Simulation summary

Al₂CoCu (P4/mmm, no. 123), +2.4% uniaxial strain along [110], other dimensions held by GGA-PBE → theoretical band gap 0.0 eV